Calculated properties

OH-terminated a-Ta2O5 (4.7 groups/nm²) following O–H* + Ru(C5H4C2H5)2(g) → O–Ru(C5H4C2H5)* + C5H5C2H5(g), reaction Ru(EtCp)* + H2 → RuH(EtCp)* + H* (with that H on an atom that held the fragment), 1.27 nm² cell by HSE06-D3(BJ)//r2SCAN+rVV10 (remark: not checked against measurements; one patch of a glass that a learned potential made; the adsorbed molecule has a nearly broken bond; the slab has a lower form) => activation barrier relative to the adsorbed state 1.26 eV
dried a-SiO2 slab with a free OH coverage of 1.4 nm⁻² and strained Si exposed at the surface, N atom (bonded to 3 H, and to Si of the surface) of intact adsorbed NH3, coverage 0.69 per nm² by r2SCAN+rVV10 (remark: one small patch, and a learned potential made the glass; the surface is metastable, as it has a lower form) => interatomic distance between bonded N and H atoms 1.02 Å, interatomic distance of the N-Si bond (adsorbate to substrate) 1.90 Å, height above the topmost non-hydrogen atom of the adsorbate-free surface 0.2 Å
dissociation of HfF4(NH3) into HfF3(NH3) and F in the gas phase by ωB97M-V//ωB97X-D3(BJ) (remark: not checked against measurements) => BDE(0 K) 7.07 eV
4H-silicon carbide, F_C–N_i complex, 4H polytype, charge +1, spin 1/2, on the hexagonal site of C, about Cs symmetry by HSE (remark: a lower, rearranged state exists) => sum of C atomic spin populations 0.19 electrons, sum of F atomic spin populations 0.09 electrons, sum of N atomic spin populations 0.70 electrons, sum of Si atomic spin populations 0.03 electrons
tetragonal hafnium silicate (HfSiO4) (I41/amd), N_O–H_i complex, charge +2, C1 symmetry, local vibrational mode: the highest of 4, mainly a stretch of N-H by HSE06 at r2SCAN's lattice => vibrational frequency in the harmonic approximation 3331 cm⁻¹
cation-deficient wurtzite AlN with 6.25% of cation sites vacant to compensate Zr on 18.8% of cation sites, stress-free, one quasi-random Al36Zr9N48 cell, lowest unconstrained path found for polarization reversal in 48 formula units by HSE06 on r2SCAN+rVV10 geometries => calculated band gap (at the transition state) 3.9 eV
zinc blende SiGe, Hg_Si, an ordered alloy, net spin 1 μB at charge -1 and 0 μB at charge -2 by DD-r2SCAN (remark: such values missed their lab check) => vertical luminescence energy for conduction-band electron capture, initial defect charge -1 0.35 eV, vertical optical ionization energy, electron to the conduction band, initial charge state -2 0.56 eV, vertical photoluminescence energy for hole capture at charge -2 0.54 eV, vertical valence-band-to-defect transition energy, initial charge -1 0.75 eV
amorphous In-Ga-Zn oxide (In:Ga:Zn = 3:1:1), O atom (bonded to 2 In, 1 Ga and 1 Zn; 2.96 Å from the defect) at an O vacancy holding one H (charge -1; as H on metal; the missing O was bonded to 2 In and 1 Zn; nearest metals Ga at 1.1 Å, Zn at 1.8 Å, Zn at 2.0 Å, In at 3.3 Å and Zn at 3.4 Å) by r²SCAN (remark: not checked against measurements; a learned potential made the glass; it may ionize in a larger cell; metals trap two of the electrons, and in HSE06 such forms are almost never as stable as charge +1; without the cell's charged background, about 0.2 eV higher per unit of positive charge; with the core hole its sign may differ) => O 1s BE shift (initial state only) vs. mean O BE of the defect-free film 0.21 eV, initial-state O 1s core-level binding energy shift relative to the same atom in the defect-free structure -0.09 eV
CH2⁺ + S + 2e⁻ channel in electron ionization of gaseous H2CS by r2SCAN-D4//ωB97X-D3(BJ) (remark: not checked against measurements) => minimum energy thermochemically required for the reaction at 0 K 15.94 eV
protolytic elimination of HF from BF3 + HCl to form BClF2 in the gas phase by r2SCAN-D4//ωB97X-D3(BJ) => ΔrH(298 K) 66.2 kJ mol⁻¹
second transition state in the aqueous cleavage of the Si-O bond of Si(OH)2-O in the ring Si(OH)2O(Si(OH)2O)3 (a cluster model of SiO2) by acid hydrolysis with H3O⁺, 3 further explicit waters, etchant at 1 mol/L, associative path; at this point: H transfer by ωB97M-V/SMD//B3LYP-D4 => Wiberg bond order between the central Si and the leaving O 0.45, IAO partial charge of the central Si 1.89 e, IAO partial charge of the leaving oxygen atom -0.92 e
SiI2_ad → SiI_ad + I_ad on δ-Ni2Si (100) (Ni-terminated, axes b < a < c) by harmonic transition-state theory on r2SCAN+rVV10//rev-vdW-DF2 (remark: the same calculation in rev-vdW-DF2 missed its lab check on barriers; the saddle has no imaginary mode on a rigid slab) => log10 of the fraction of gas-phase collisions with the surface that lead to reaction at 300 °C 0.0